First-principles data

1. SiCl(a) + H(a) → HCl(a) + Si(a) on Ir(111): rev-vdW-DF2 TS Si···Cl distance (bond cleavage) 2.69 Å, TS Cl···H distance (bond formation) 1.48 Å, ν‡ (magnitude of the imaginary frequency, fixed slab) 327 cm-1, net QTAIM charge on the adsorbate in the transition state 0.98 e, ZPE correction to the forward barrier -0.11 eV
2. the reaction SiClN(CH3)2* → SiN(CH3)2* + Cl* on Si-terminated tetragonal MoSi2(112): rev-vdW-DF2 TS Si···Cl distance (bond cleavage) 2.34 Å, ν‡ (magnitude of the imaginary frequency, fixed slab) 95 cm-1, net QTAIM charge on the adsorbate in the transition state -0.61 e, ZPE correction to the forward barrier -0.03 eV